Task: estimate the r2SCAN, against HSE06's band edges result for a vacancy on the O sublattice in ZrPbO₃ [Amm2, orthorhombic].
Answer: EC − ED of the O vacancy 0.86 eV, deepest defect level measured from the nearest band edge 0.86 eV and acceptor ionisation energy (EA − EV) 3.48 eV

Task: estimate the r2SCAN, against HSE06's band edges result for O vacancy in monoclinic RbTaO3 [C2/m].
Answer: EC − ED of the O vacancy 1.09 eV and deepest defect level measured from the nearest band edge 1.43 eV